crystal & system & method & remark & Ē_d,maj − EV of the lowest Ta d level in the CB [eV] & bottom of the lowest-lying majority-spin tantalum d band in the conduction band above the valence-band edge [eV] & top of the lowest tantalum d level, majority spin, in the conduction band, above the valence band edge [eV] & occupancy of the lowest majority-spin Ta d level in the conduction band [%] & Ta character of the lowest majority spin Ta d-derived conduction-band level [%] \\
\hline
rutile GeO2:Ta (P42/mnm) with Ta_Ge on 4.17% of Ge sites, 1.5×10²¹ cm⁻³ & neutral dopants arranged periodically, fixed undoped r2SCAN cell, without spin-orbit interaction & LAK on r2SCAN geometries & not checked against measurements & 3.10 & 3.07 & 3.11 & 97 & 77 \\